Sc5NiAg4, (110) film, about 9 Å thick (on the ordered crystal's own axes), with Au for the outermost Ag by DFT (PBEsol) => work function 3.54 eV
orthorhombic CoNiPt2 (#25), (110) face, slab thickness = 6.5 Å by r2SCAN meta-GGA => work function 5.16 eV
cubic Cu2GaMn (#225) by DFT (PBEsol) => lattice parameter a 5.843 angstrom
Ca2RuH6 (Fm-3m) by HSE06 hybrid DFT => lattice parameter a 7.185 angstrom, theoretical density 3.354 g/cm^3, ⟨dNN⟩ 1.889 angstrom, shortest interatomic distance 1.703 angstrom [expt.: a = 7.24 Å (fluorite-type metal lattice, X-ray powder diffraction), density = 3.32 g/cm³ (fluorite-type metal lattice)]
orthorhombic C3Si2W (#44), (100) face, slab thickness = 6.1 Å by optB88-vdW => electronic DOS in a window of about ±0.2 eV centered on the Fermi energy 0.460 states/eV per atom
rhombohedral KP2Rb3Zn (#160) by DFT (PBEsol) (remark: doubtful) => relative permittivity εr (electronic contribution, averaged over directions) 4.823, mean long-wavelength refractive index 2.196
CaY2Zn2, (100) slab, thickness ≈ 12 Å, indices referred to the ordered cell by r2SCAN meta-GGA => electronic DOS in a window of about ±0.2 eV centered on the Fermi energy 0.956 states/eV per atom
Sr2MoO5 (C2/m) by DFT-LDA => calculated max. energy gap near EF 2.448 eV, calculated HOMO-LUMO energy gap ΔEHL 2.448 eV